With r²SCAN+SOC, we obtain for Co₃Fe (Pnma) a magnetocrystalline anisotropy K of 0.28 MJ/m³, a magnetocrystalline energy of 0.019 meV per magnetic atom, an anisotropy field of 0.33 T, a hardness parameter κ of 0.28 and an upper bound on (BH)_max of 472 kJ/m³.
With r²SCAN+SOC, we obtain for VBaF₄ (Cmcm) a magnetocrystalline anisotropy K of 0.014 MJ/m³ and a magnetocrystalline energy of 0.0079 meV per magnetic atom.
Calculations on V₂Ti₃O₉ (C2/c) with r²SCAN+SOC yield a magnetocrystalline anisotropy K of 0.12 MJ/m³ and a magnetocrystalline energy of 0.055 meV per magnetic atom.
With r²SCAN+SOC, we obtain for ZnPd₁₄Fe (Amm2) a magnetocrystalline anisotropy K of 0.016 MJ/m³ and a magnetocrystalline energy of 0.023 meV per magnetic atom.
With r²SCAN+SOC, we obtain for MgMnSn4 (I4/mcm) a magnetocrystalline anisotropy K of 1.12 MJ/m³ and a magnetocrystalline energy of 0.97 meV per magnetic atom.
Calculations on FeNi3Pt12 (P4/mmm) with r²SCAN+SOC yield a magnetocrystalline anisotropy K of -1.46 MJ/m³ and a magnetocrystalline energy of -0.52 meV per magnetic atom.
With r²SCAN+SOC, we obtain for VAgNa₄Cl₈ (Cmmm) a magnetocrystalline anisotropy K of 0.0072 MJ/m³ and a magnetocrystalline energy of 0.015 meV per magnetic atom.
Calculations on Ag₂Pd₈Fe (C2/m) with r²SCAN+SOC yield a magnetocrystalline anisotropy K of 0.16 MJ/m³, a magnetocrystalline energy of 0.17 meV per magnetic atom, an anisotropy field of 1.0 T, a hardness parameter κ of 1.14 and an upper bound on (BH)_max of 31 kJ/m³.
Calculations on ZnPt₈Rh₂ (C2/m) with r²SCAN+SOC yield a magnetocrystalline anisotropy K of 0.35 MJ/m³ and a magnetocrystalline energy of 0.18 meV per magnetic atom.
With r²SCAN+SOC, we obtain for FePd4Ag2 (R-3m) a magnetocrystalline anisotropy K of -0.020 MJ/m³ and a magnetocrystalline energy of -0.013 meV per magnetic atom.
Calculations on RbVP2O7 (P21/c) with r²SCAN+SOC yield a magnetocrystalline anisotropy K of 0.073 MJ/m³ and a magnetocrystalline energy of 0.069 meV per magnetic atom.
With r²SCAN+SOC, we obtain for RuCr₂Sr₆O₁₂ (P1̄) a magnetocrystalline anisotropy K of 0.14 MJ/m³ and a magnetocrystalline energy of 0.081 meV per magnetic atom.
With r²SCAN+SOC, we obtain for FeCaTeO₆ (P3̄1c) a magnetocrystalline anisotropy K of 1.43 MJ/m³, a magnetocrystalline energy of 1.0 meV per magnetic atom, an anisotropy field of 8.8 T, a hardness parameter κ of 3.28 and an upper bound on (BH)_max of 33 kJ/m³.
Calculations on ScZr2Fe3 (P4/mmm) with r²SCAN+SOC yield a magnetocrystalline anisotropy K of 0.56 MJ/m³ and a magnetocrystalline energy of 0.11 meV per magnetic atom.
With r²SCAN+SOC, we obtain for CoFeNb₄ (I422) a magnetocrystalline anisotropy K of 0.26 MJ/m³ and a magnetocrystalline energy of 0.076 meV per magnetic atom.
With r²SCAN+SOC, we obtain for Zr6FeGe2 (P-62m) a magnetocrystalline anisotropy K of -0.059 MJ/m³ and a magnetocrystalline energy of -0.067 meV per magnetic atom.